Simulation summary

At the GGA-PBE level, monoclinic Cr<sub>3</sub>Se<sub>4</sub> in C2/m, monoclinic (same cell size and shape as Ni<sub>3</sub>Se<sub>4</sub>) shows a net magnetic moment of 1.14 μB/atom.